Formula & Symmetry & Functional & Remark & Result \\
\hline
NbNBr & P-3m1 & PBE+D3(BJ) & - & ρ$_{calc}$ 5.993 g/cc; ⟨d$_{NN}$⟩ 2.328 Å; a 3.217 Å; unit-cell edge length c 23.11 Å; mean distance between the Nb site and its first-shell neighbors 2.262 Å \\
GeSi$_5$C$_6$ & P3m1 & GGA-PBEsol & - & ρ$_{calc}$ 3.722 g/cc; ⟨d$_{NN}$⟩ 1.893 Å; a 3.104 Å; unit-cell edge length c 15.25 Å; average distance from the Ge site to its 4 nearest neighbors 1.940 Å \\
NbW & Cmmm & GGA-PBE & - & ρ$_{calc}$ 13.60 g/cc; ⟨d$_{NN}$⟩ 2.795 Å; a 3.235 Å; cell parameter along the b axis 4.559 Å; unit-cell edge length c 4.582 Å; average distance from the Nb site to its 8 nearest neighbors 2.800 Å \\
Li$_5$HfP$_3$ & C2/c & GGA-PBE & - & ρ$_{calc}$ 3.202 g/cc; ⟨d$_{NN}$⟩ 2.527 Å; a 13.26 Å; cell parameter along the b axis 6.003 Å; unit-cell edge length c 8.416 Å; conventional-cell β 108.6 ° \\
InBP$_2$ & P$\bar{4}$m2 & r²SCAN & - & ρ$_{calc}$ 4.369 g/cc; ⟨d$_{NN}$⟩ 2.181 Å; a 3.581 Å; unit-cell edge length c 5.561 Å; average distance from the In site to its 4 nearest neighbors 2.485 Å \\
NbTa & Cmmm & GGA-PBE & doubtful & ρ$_{calc}$ 12.49 g/cc \\
HfPtS$_2$Se$_2$ & Imm2 & GGA-PBE & - & ρ$_{calc}$ 7.136 g/cc; ⟨d$_{NN}$⟩ 2.485 Å; a 7.398 Å; cell parameter along the b axis 7.534 Å; unit-cell edge length c 9.948 Å; average distance from the Hf site to its 6 nearest neighbors 2.628 Å \\
HfZrN2 & C2/m & GGA-PBE & - & ρ$_{calc}$ 10.38 g/cc; ⟨d$_{NN}$⟩ 2.266 Å \\